Simulation summary

Nb_Ge-doped rutile-type GeO2 (P42/mnm) at 2.08% Ge-site occupancy (7.5×10^20 cm^-3), without spin-orbit coupling, periodic arrangement of neutral dopant atoms, undoped bulk r2SCAN cell dimensions by LAK on r2SCAN geometries (remark: not checked against measurements) → theoretical mean energy of the majority-spin in-gap impurity band above the valence band maximum 2.36 eV, theoretical in-gap impurity band minimum above the VBM (majority spin) 2.36 eV, theoretical in-gap impurity band (IB) upper edge for majority spin (VBM = 0) 2.37 eV, occupied fraction of the impurity-derived majority-spin gap states 100 %, Nb site-projected character of the majority-spin impurity band (IB) within the bandgap 81 %, contribution of the atoms neighboring Nb to the majority-spin in-gap impurity band 4 %
gaseous AsMe2(NHtBu), name: (tert-butylamino)dimethylarsine by B2GP-PLYP-D3(BJ)//ωB97X-D3(BJ) (remark: not checked against measurements) → VIE 8.34 eV, AIE 7.36 eV
Nb_Ta in a-TaB2, averaged over the different sites by DFT (r2SCAN) (remark: not checked against measurements; a learned potential made the glass; sites were chosen for an easy hop of the host's atom) → energy gained on bringing a Ta vacancy from far away to a neighbouring site 0.01 eV, energy barrier for hopping into an adjacent Ta vacancy 1.79 eV, relative activation energy for vacancy hopping vs Ta (barrier difference less binding) -0.12 eV
Al2Ti (#65), chemical (antisite) disorder, long-range order parameter S = -0.01 (S = 1 fully ordered, S = 0 fully random), ferromagnetic starting moments by DFT-PBEsol (remark: relaxed without spin) → typical Ti–Ti NN distance 2.79 Å, typical interatomic distance from titanium to the closest aluminum atom 2.75 Å, typical Al–Al NN distance 2.77 Å
amorphous In-Ga oxide (In:Ga = 1:2), O atom (neighbours Ga at 1.81 Å (which has 4 O), Ga at 1.95 Å (5 O), In at 2.22 Å (6 O); 2.66 Å from the defect) at an O vacancy (charge 0; the missing O was bonded to 1 In and 3 Ga; nearest metals Ga at 1.6 Å, Ga at 1.7 Å, Ga at 2.3 Å, In at 2.7 Å and Ga at 3.2 Å) by r2SCAN with a full core hole (remark: such values missed their lab check; a learned potential made the glass) → E_onset(with defect) − E_onset(without defect) for the same atom's O K-edge absorption -0.54 eV, O K-edge absorption centroid shift relative to the same atom without the defect -0.18 eV
reaction AlH(Cp)* → AlH* + (Cp)* on Al/Ru-terminated RuAl(110) by r2SCAN+rVV10//rev-vdW-DF2 (remark: the same calculation in rev-vdW-DF2 missed its lab check; an adsorbate's ring lies on the surface, and has nearly left its metal; the slab's lower magnetic state isn't used) → energy barrier for the surface reaction from the adsorbed initial state 0.52 eV
InGaZnO4 (amorphous, quench rate = 3 K/ps), O atom (neighbours Zn at 1.88 Å (which has 4 O), Zn at 1.93 Å (4 O), Zn at 2.11 Å (4 O), In at 2.13 Å (3 O); 2.5 Å from the defect) at an O vacancy (charge 0; the missing O was bonded to 2 In and 2 Zn; nearest metals In at 1.9 Å, In at 1.9 Å, Zn at 2.2 Å, Zn at 2.3 Å and Ga at 3.4 Å), broadening of 1 eV, energy axis shifted so the ZnO peak matches experiment by r2SCAN with half a core hole (remark: such values missed their lab check; a learned potential made the glass) → oxygen K-edge photoabsorption onset (defined by σ reaching 0.25 Mb) 531.73 eV, centroid energy of the O K-edge absorption spectrum between 528 and 548 eV 538.91 eV, O K-edge XAS peak position (1st of 4 peaks) 535.1 eV, O K-edge NEXAFS peak energy (2nd peak out of 4) 537.9 eV, position of the 3rd of 4 oxygen K-edge X-ray absorption peaks 543.3 eV, O K-edge XAS peak position (4th of 4 peaks) 547.5 eV
amorphous In-Ga-Zn oxide (In:Ga:Zn = 1:2:1), O atom (bonded to 2 Ga and 1 Zn; 3.30 Å from the defect) at an O vacancy (charge +2; the missing O was bonded to 1 In, 1 Ga and 1 Zn; nearest metals Zn at 2.4 Å, Ga at 2.8 Å, In at 2.9 Å, Ga at 3.1 Å and Ga at 3.2 Å) by LAK on r2SCAN geometries (remark: such values missed their lab check; a learned potential made the glass) → C_Q(¹⁷O) 3.96 MHz
β-Si3N4 (P63/m), C on Si's site next to Ti on Si's site, net spin 0 μB at charge -2 and 1 μB at charge -3, in a metastable form at charge -3 by DFT (r2SCAN) (remark: the spin is unsure; such energies were too low in their lab check) → vertical optical ionization energy, electron to the conduction band, initial charge state -3 1.14 eV, vertical photoluminescence energy for hole capture at charge -3 3.85 eV
Si (#227), ordered alloy formed by replacing 1 out of every 16 Si atoms with Te, charge-neutral Si15Te cell with R3m symmetry, sheared on the (111) plane in the [11-2] direction, remaining stresses relaxed to zero by DFT (r2SCAN) (remark: the cell distorts with no load, and only one orientation of that was followed; a metastable form, as the cell has a lower one with no load) → τ_true(γ = 1.4%) 0.55 GPa, τ_true(γ = 3.5%) 1.30 GPa, τ_true(γ = 7%) 2.41 GPa, τ_true(γ = 8.8%) 2.88 GPa, τ_true(γ = 9.6%) 3.09 GPa, τ_true(γ = 10.1%) 3.11 GPa
gaseous GaH2Et, name: ethyldihydridogallium by binary-encounter-Bethe (BEB) theory on G0W0 levels//ωB97X-D3(BJ) (remark: not checked against measurements) → total electron-impact ionization cross section at 10 eV 0.00221 Å², total electron-impact ionization cross section at 12 eV 0.399 Å², total electron-impact ionization cross section at 15 eV 1.51 Å², total electron-impact ionization cross section at 20 eV 3.93 Å², total electron-impact ionization cross section at 30 eV 7.19 Å², total electron-impact ionization cross section at 50 eV 9.71 Å²
Ir(1,5-cyclooctadiene)* + O* → Ir(cyclo[CH2CH2CHCHCH2CHCHCH])* + OH* on the Ir(100) surface, cod: 1,5-cyclooctadiene by optB88-vdW//rev-vdW-DF2 (remark: this method puts whole depositions too far uphill) → reaction energy with each species adsorbed separately -0.04 eV
GaP, defect pair of oxygen on the phosphorus site and zinc on the gallium site, charge -1, spin 1/2, about Cs symmetry, nucleus: P with 4 Ga at 2.35 to 2.38 Å, 2.38 Å from the atom with the most spin, mean of 2 alike by hybrid DFT (HSE06) (remark: this charge is never the stable one) → integrated spin magnetization in the atom's Voronoi volume 0.060 electrons, N_s↑ − N_s↓ in the atom's PAW sphere 0.006 electrons, PAW-sphere p spin population of the atom 0.020 electrons, d-projected spin magnetization within the atom's PAW sphere 0.004 electrons
amorphous Al2SiO5, reaction Si-O + H2 → Si-H + H-O of one molecule with one Si-O bond, at one 1.57 Å bond picked for a low transition state, with the attacked Si bonded to 4 O, and the leaving O to 1 Si and 1 Al at an angle of 121° to the bond by PBE0-D3(BJ) on r2SCAN+rVV10 geometries (remark: barely checked against measurements; a learned potential made the glass; other bonds change too; probably about 0.2 eV too low, to judge by coupled cluster on molecules; the search is unsure in glasses with a metal; the attacked bond doesn't fully break) → reaction barrier measured from the free molecule and the empty glass 1.58 eV, E_act with respect to the molecule's most favorable state next to the bond 1.51 eV
reaction of [CrO2(OH)2] with C4H6O6 in water to give [CrO2(C4H5O6)(OH)] and H2O, ligand, in any protonation state: L-tartrate by r2SCAN-D4/SMD//B3LYP-D4 with 12 explicit outer waters (remark: not checked against measurements, and ωB97M-V/SMD's mean absolute error on binding constants is 2.5 log units; a species often fell apart among outer waters) → common logarithm of the reaction equilibrium constant at 25 °C 2.0
the reaction HF* → F* + H* on Si-terminated tetragonal MoSi2(112) precovered with 9.7 F per nm², 1.24 nm² cell by harmonic transition-state theory on rev-vdW-DF2 (remark: this method missed its lab check on clean surfaces' barriers; the surface itself rearranges; may include a further rebuilding of the surface) → log10 k_fwd (s⁻¹) at 200 °C 6.6, log10 k_fwd (s⁻¹) at 300 °C 7.5, log10 k_fwd (s⁻¹) at 400 °C 8.2, log10 of the site-normalized backward rate constant in s⁻¹ at unit coverages, 300 °C 2.2, log10(reaction probability per collision from the gas) at 300 °C, site blocking by the layer ignored -4.6
a-In–Ga–Zn–O with cation ratio In:Ga:Zn = 2:3:1, Ga atom (bonded to 5 O; to 4 O without the defect; 2.44 Å from the defect) at interstitial H (charge -1; as a hydroxyl; nearest metals Ga at 2.4 Å, Zn at 2.6 Å, In at 2.8 Å, Ga at 3.0 Å and Ga at 3.1 Å) by HSE06 on r2SCAN geometries (remark: such values missed their lab check; a learned potential made the glass; metals trap two of the electrons, and in HSE06 such forms are almost never as stable as charge +1; includes a lasting rearrangement of the glass; the sign means little, as η is near 1) → C_Q(⁷¹Ga) 26.7 MHz
non-crystalline SiO2 bearing 4.1 fluorine atoms per nm², etch step (*O)SiF3 + H2O(g) → *OH + SiF3(OH)(g) (H2O breaking the last Si-O back bond; once the site has reacted with 2 HF), at the Si atom initially coordinated to three F at 1.56, 1.57 and 1.57 Å and one O at 1.60 Å, breaking the 1.60 Å bond, 1.45 nm² supercell by HSE06-D3(BJ)//r2SCAN+rVV10 (remark: one edge is a state of the slab's back; one patch of a glass that a learned potential made; one site of one small amorphous model; the surface is metastable, as it has a lower form) → E_LUMO of the reacted slab (E_vac = 0, any gas product removed) -1.83 eV
single Na atom adsorbed on monolayer 1T-ZrS2 by HSE06+D3(BJ)//r2SCAN+rVV10 (remark: the same calculation in r2SCAN+rVV10 missed its lab check on metal adatoms; the program warned about an electronic state; may depend on the cell and k-mesh) → E_ad, free-atom reference (negative for exothermic adsorption) -2.573 eV
amorphous ZnSnO3, reaction Zn-O + H2 → Zn-H + H-O of one molecule with one Zn-O bond, at one 2.07 Å bond picked as typical, with the attacked Zn bonded to 4 O, and the leaving O to 3 Zn and 1 Sn at angles of 80°, 109° and 125° to the bond, at the transition state by r2SCAN+rVV10 (remark: a learned potential made the glass; other bonds change too; reducing the cations instead may be far more favourable; a higher saddle may lie on the way) → partial charge of the attacked zinc from Bader analysis 1.29 e, Bader charge of the leaving oxygen -1.21 e, net atomic charge of the molecule's attacking H from Bader analysis -0.29 e, AIM charge on the hydrogen atom being transferred 0.34 e
Sb solute at the Σ7(21-30)[0001] STGB in hcp Ru, one solute per 0.61 nm² of boundary area by DFT (r2SCAN) (remark: not checked against measurements; the host has moments that may be an artifact) → surface segregation energy from a substitutional site in bulk Ru, solute left at its as-cleaved site (negative if bound) -2.49 eV
amorphous gallium zinc oxide with an atomic Ga:Zn ratio of 5:1, O atom (neighbours Ga at 1.83 Å (which has 4 O), Ga at 1.87 Å (5 O), Ga at 1.93 Å (5 O); 2.48 Å from the defect) at an O vacancy holding two H (charge 0; as two H on metals; the missing O was bonded to 3 Ga; nearest metals Ga at 1.9 Å, Ga at 2.1 Å, Ga at 2.6 Å, Ga at 3.0 Å and Ga at 3.4 Å) by HSE06 on r2SCAN geometries (remark: such values missed their lab check; a learned potential made the glass) → C_Q(¹⁷O) 5.92 MHz, quadrupole asymmetry parameter η 0.29
reaction AlCl3* → AlCl2* + Cl* on Al-terminated θ-CuAl2(001) precovered with 2.2 Me-amd per nm², 1.83 nm² cell, Me-amd: N,N'-dimethylacetamidinate by rev-vdW-DF2 (remark: the layer has a lower arrangement that the search missed; the saddle has no imaginary mode on a rigid slab; the layer rearranges into a lower form than its reference) → breaking Al-Cl bond distance at the TS 2.67 Å, q_ads(TS), net Bader charge -1.18 e, ZPE correction to the forward barrier -0.02 eV
Si(001)/Si4O5N2 interface, Si dangling bond (backed by three Si, a model of the Pb1 centre) with Al in place of the Si near the interface, 1.1 angstroms inside the silicon from interface 2 by hybrid DFT (HSE06) (remark: one site in one model; shallow levels aren't counted) → stable charge state q for E_F = E_V (Si) 2 e, equilibrium defect charge for the Fermi level at E_C of Si 0.00 e